Calculated properties

Task: estimate the r2SCAN result for MgTiPt2 [P4/mmm].
Answer: formation energy -1.0 eV atom⁻¹

Q: What does r2SCAN+U give for Mg2FeNb2O8 [C2/c]?
A: The formation energy is -2.8 eV atom⁻¹.

Q: What does r2SCAN+rVV10 give for SrYCuS3 [Pnma]?
A: The formation energy is -2.0 eV atom⁻¹.

Task: estimate the r2SCAN result for TaBe [Cmcm].
Answer: formation energy -0.2 eV atom⁻¹

Task: estimate the r2SCAN result for Y6CoNi [Pmc21].
Answer: formation energy -0.1 eV atom⁻¹

Q: What does HSE06+D3 give for ScGeTe4 [Cmc21]?
A: The formation energy is -0.6 eV atom⁻¹.

Task: estimate the HSE06 result for BaGa2Ge2O8 [P21/c].
Answer: formation energy -2.1 eV atom⁻¹

Q: What does r2SCAN give for Zr2Ir3In2 [R3m]?
A: The formation energy is -0.7 eV atom⁻¹.